DFT results

Crystal, System, Method, Remark, Absolute height of the 1st of 2 peaks in the oxygen K-edge absorption spectrum [Mb], X-ray absorption cross-section σ at the 2nd of 2 O K-edge peaks [Mb]
amorphous InGaZnO₄ quenched at 270 K/ps, "O atom (of a hydroxyl; neighbours Ga at 1.85 Å (which has 4 O), In at 2.21 Å (5 O); H at 0.967 Å; 0.97 Å from the defect) at interstitial H (charge +1; as a hydroxyl; nearest metals Ga at 2.5 Å, In at 2.7 Å, Zn at 3.0 Å, In at 3.2 Å and Ga at 3.6 Å), broadening = 1 eV, energy calibrated to expt. ZnO peak", LAK with a full core hole on r2SCAN geometries, not checked against measurements; a learned potential made the glass, 1.20, 1.00